First-principles data

According to r2SCAN+rVV10//rev-vdW-DF2, the surface reaction MoOF_ads → MoO_ads + F_ads on single-crystal Mo(110) (remark: the same calculation in rev-vdW-DF2 missed its lab check) has a forward activation barrier from the adsorbed reactant of 0.76 eV.
At the rev-vdW-DF2 level, the reaction Ru(C2H5)Cp(CO)* → RuCp(CO)* + C2H5* on Ru(10-15) (remark: this method missed its lab check; the barrier may be far too high, as the path may not begin at the reactant's lowest pose) shows a forward activation barrier from the adsorbed reactant of 0.66 eV.